{"compound": "Pt1 S4 Sn1", "system": "2D sheet", "method": "DFT (r2SCAN)", "a [angstrom]": 3.607, "unit-cell parameter b [angstrom]": 6.229, "nearest-neighbor distance averaged over all atoms [angstrom]": 2.426, "thickness d from the bottommost to the topmost atom [angstrom]": 2.798, "average distance from Sn to its 6 nearest neighbors [angstrom]": 2.561}
{"compound": "magnesium oxide", "system": "N(O), site fraction 1/27", "method": "DFT (PBE)", "a [angstrom]": 4.255, "⟨dNN⟩ (dopant site, 6-fold coordination) [angstrom]": 2.143, "ΔV_atom/V_atom [%]": 0.583}
{"compound": "Mn1 N2 O6", "space_group": "Pa-3, no. 205", "system": "Ag(Mn), site fraction 1/4", "method": "DFT (PBEsol)", "a [angstrom]": 7.678, "⟨dNN⟩ (dopant site, 6-fold coordination) [angstrom]": 2.414, "ΔV_atom/V_atom [%]": 1.373}
{"compound": "Si4 Ti1 Zr1", "space_group": "F222, no. 22", "method": "DFT (PBEsol)", "a [angstrom]": 4.920, "unit-cell parameter b [angstrom]": 8.409, "cell parameter along the c axis [angstrom]": 8.747}